First-principles data

hexagonal BiPd (P6₃/mmc, no. 194) | DFT (PBE) | lattice parameter along the a axis 4.316 angstrom | c 5.772 angstrom | mass density 11.25 g/cc | mean nearest-neighbour distance 2.880 angstrom; vs observed: a = 4.23, c = 5.69 Å (sobolevskite), density 11.88 g/cm³ (sobolevskite, X-ray density)
monoclinic Ag₃CrFe₃O₈ (C2/m, no. 12) | PBE+U | average volume per atom 13 Å³ per atom
orthorhombic O₈Ti₃V (Immm, no. 71) | DFT (PBE) | average volume per atom 11 Å³ per atom
rhombohedral AlInO₃ (R32, no. 155) | PBE0@PBE | calculated minimum direct band gap 5.235 eV